Formula & Symmetry & System & Functional & Remark & Magnetic moment [μ_B/atom] & lab value \\
\hline
GdNiSb & F-43m, no. 216 & - & DFT (r2SCAN) & - & 2.33 & - \\
LaMnSbO & P4/nmm & on the lattice of LaZnSbO & DFT (PBE) & - & 0.95 & - \\
CuFeC2O6 & R-3, no. 148 & -2.25% (0001) biaxial strain, out-of-plane dimension fixed & PBE+D2 & - & 0.50 & - \\
bcc Co & - & - & DFT (r2SCAN) & - & 1.92 & saturation moment per atom 1.41 μB (bcc) \\
V3ReS4Se4 & P-6m2 & - & DFT (PBE) & - & 0.19 & - \\
ZrTiCrN3 & P3m1, no. 156 & cell parameters taken from ZrTiMoN3 & DFT (PBE) & - & 0.38 & - \\
AgMnF3 & Pm-3m, no. 221 & - & DFT (r2SCAN) & not the ground state & 0.00 & - \\
TiAl3O6 & R3, no. 146 & - & revPBE & - & 0.10 & - \\